Computed values

optB88-vdW//rev-vdW-DF2 gives Mo(C6H6)2 adsorbed on the (110) facet of Mo3Si with Si as the terminating layer (remark: the same calculation in rev-vdW-DF2 missed its lab check) an E_ad (negative = bound) of -1.10 eV and a formation energy referenced to solid Mo and gas-phase CH4 and H2 of 13.05 eV.
RPBE//rev-vdW-DF2 predicts that Si2H6 on the Si-terminated IrSi(011) surface (axes b < a < c) (remark: the same calculation in rev-vdW-DF2 missed its lab check; some starts fell apart, so it may be short-lived) has an E_ad (negative = bound) of 0.30 eV and a formation energy ΔE_f with respect to gaseous SiH4 and H2 of 0.42 eV.
RPBE//rev-vdW-DF2 gives Cu(hfac)2 adsorbed on Al-terminated θ-CuAl2(001) precovered with 3.8 CH3 per nm² (1.83 nm² cell, hfac: hexafluoroacetylacetonate) (remark: the same calculation in rev-vdW-DF2 missed its lab check on clean surfaces; the surface itself rearranges; it may split as it lands; the search may have missed a lower arrangement of the layer) an E_ad (negative = bound) of -1.61 eV.
ωB97M-V//r²SCAN+rVV10 gives MoOCl4 on an a-HfO2 surface with an OH density of 6.7 nm⁻² (coverage 0.84 per nm², intact) (remark: not checked against measurements; one small patch, and a learned potential made the glass; at best metastable, as a reacted form is lower in r2SCAN+rVV10; a bond of the surface opens) an energy of adsorption, negative when adsorption is favorable of -2.20 eV.
RPBE-D3//r²SCAN+rVV10 predicts that AsH3 adsorbed on the clean, buckled-dimer Si(100)-p(2×2) surface (coverage 0.85 per nm², intact) (remark: the same calculation in r2SCAN+rVV10 missed its lab check; at best metastable, as a reacted form is lower in r2SCAN+rVV10) has an energy of adsorption, negative when adsorption is favorable of -0.82 eV.
r²SCAN+rVV10 predicts that adsorbed MoCl5 on hydroxylated alpha-Al2O3(0001), 15.3 bridging OH/nm² (coverage 0.73 per nm², intact) (remark: not checked against measurements; at best metastable, as a reacted form is lower in r2SCAN+rVV10; a bond of the surface opens) has an energy of adsorption, negative when adsorption is favorable of -1.08 eV.
optB88-vdW//rev-vdW-DF2 gives SiCl3I adsorbed at the Ni-terminated (100) face of δ-Ni2Si, with axes b < a < c (remark: the same calculation in rev-vdW-DF2 missed its lab check) an E_ad (negative = bound) of -1.35 eV and a formation energy ΔE_f with respect to gaseous HCl, SiH4, HI and H2 of -4.45 eV.
ωB97M-V//r²SCAN+rVV10 predicts that SiMe3Cl adsorbed on bare bixbyite In2O3(111) (coverage 0.56 per nm², intact) (remark: not checked against measurements; at best metastable, as a reacted form is lower in r2SCAN+rVV10) has an energy of adsorption, negative when adsorption is favorable of -1.04 eV.
optB88-vdW//rev-vdW-DF2 gives H2O/Al3Sc(111) with mixed Al/Sc termination (remark: the same calculation in rev-vdW-DF2 missed its lab check) an E_ad (negative = bound) of -0.76 eV.
RPBE//rev-vdW-DF2 gives RhCl(CO)2 on Rh(111) with 7.9 preadsorbed CO per nm² (1.01 nm² cell) (remark: the same calculation in rev-vdW-DF2 missed its lab check on clean surfaces; an adsorbed state may be short-lived) an E_ad (negative = bound) of 0.10 eV and a weakening of adsorption relative to the clean surface (positive if weaker) of 2.02 eV.
optB88-vdW//rev-vdW-DF2 gives O-precovered Mo(110) (6.2 O per nm²) with adsorbed N2H4 (1.12 nm² cell) (remark: the same calculation in rev-vdW-DF2 missed its lab check on clean surfaces) an E_ad (negative = bound) of -1.65 eV and a weakening of adsorption relative to the clean surface (positive if weaker) of 0.07 eV.
rev-vdW-DF2 predicts that atomic O adsorbed on Pt(111), with a quarter layer of O in fcc hollows (2×2) (coverage 0.94 per nm²) (remark: not checked against measurements) has an energy of adsorption, negative when adsorption is favorable of -3.84 eV and an adsorption energy relative to ½ O2 of -0.76 eV.
optB88-vdW//rev-vdW-DF2 gives MoOBr2/t-MoSi2(112) (Si-terminated) (remark: the same calculation in rev-vdW-DF2 missed its lab check; some starts fell apart, so it may be short-lived) an E_ad (negative = bound) of -4.18 eV and an E_f (vs. Mo(s), HBr(g), H2O(g), H2(g)) of -3.55 eV.
RPBE//rev-vdW-DF2 gives Co(iPr-amd)2 adsorbed on Co/Si-terminated CoSi2(110) (iPr-amd: N,N'-diisopropylacetamidinate) (remark: the same calculation in rev-vdW-DF2 missed its lab check; may be bound too weakly, as this method favours another spin) an E_ad (negative = bound) of 0.94 eV and an E_f (vs. Co(s), CH4(g), NH3(g), H2(g)) of 19.38 eV.
optB88-vdW//rev-vdW-DF2 predicts that AlH3(N(CH3)3) adsorbed on Al/Rh-terminated RhAl(110) (remark: the same calculation in rev-vdW-DF2 missed its lab check) has an E_ad (negative = bound) of -3.03 eV and an E_f (vs. Al(s), CH4(g), NH3(g), H2(g)) of -0.64 eV.
RPA@PBEsol//r²SCAN+rVV10 predicts that WF6 adsorbed on bare cubic TaN(100), distorted (coverage 0.65 per nm², intact) (remark: not checked against measurements; the RPA's k-mesh may be too coarse; the thin slab distorts; the surface is metastable, as it has a lower form; a bond of the surface opens) has an energy of adsorption, negative when adsorption is favorable of -4.05 eV.
vdW-DF2 gives NbCl5 adsorbed on bare W(110) (coverage 0.88 per nm², intact) (remark: the same calculation in r2SCAN+rVV10 missed its lab check; at best metastable, as a reacted form is lower in r2SCAN+rVV10) an energy of adsorption, negative when adsorption is favorable of -2.89 eV.
ωB97M-V//r²SCAN+rVV10 predicts that NF3(ads) on Si0.5Ge0.5(100)-(2×1)-H, with two H per dimer, one on each atom (coverage 0.82 per nm², intact) (remark: not checked against measurements; one random arrangement of the alloy; at best metastable, as a reacted form is lower in r2SCAN+rVV10) has an energy of adsorption, negative when adsorption is favorable of -0.19 eV.
rev-vdW-DF2//r²SCAN+rVV10 gives the β-Si3N4(0001) surface bearing 6.0 OH and 6.0 NH per nm², with adsorbed MoF6 (coverage 0.67 per nm², intact) (remark: not checked against measurements; the surface is metastable, as it has a lower form; a bond of the surface opens) an energy of adsorption, negative when adsorption is favorable of -0.28 eV.
r²SCAN+rVV10 gives SiH4/H:4H-SiC(0001), with each top-layer Si bonded to a single H (coverage 1.02 per nm², intact) (remark: not checked against measurements) an energy of adsorption, negative when adsorption is favorable of -0.13 eV.
rev-vdW-DF2 gives CH2CCHC(CH2)OH adsorbed on Sc/Si-terminated ScSi(010) (axes c < a < b) (remark: this method missed its lab check) an E_ad (negative = bound) of -2.97 eV and a formation energy referenced to gas-phase CH4, H2O and H2 of 4.79 eV.
optB88-vdW//rev-vdW-DF2 predicts that AlCpI2 adsorbed on Al/Co-terminated CoAl(110) (remark: the same calculation in rev-vdW-DF2 missed its lab check; a bond is so stretched that an adsorbate may be little more than its pieces; close to its periodic image, so may depend on the cell's size) has an E_ad (negative = bound) of -3.92 eV and an E_f (vs. Al(s), CH4(g), HI(g), H2(g)) of -0.24 eV.
RPBE-D3//r²SCAN+rVV10 predicts that Hf(NEtMe)4 adsorbed on hydroxylated monoclinic ZrO2(-111), with 4.5 bridging OH per nm² (coverage 0.75 per nm², intact) (remark: not checked against measurements; at best metastable, as a reacted form is lower in r2SCAN+rVV10; a bond of the surface opens) has an energy of adsorption, negative when adsorption is favorable of -1.72 eV.
vdW-DF2 gives HfCl4/WC(0001) (W-terminated, clean) (coverage 1.14 per nm², intact) (remark: the same calculation in r2SCAN+rVV10 missed its lab check; partly dissociated, with a bond stretched by over 18%; at best metastable, as a reacted form is lower in r2SCAN+rVV10) an energy of adsorption, negative when adsorption is favorable of -1.22 eV.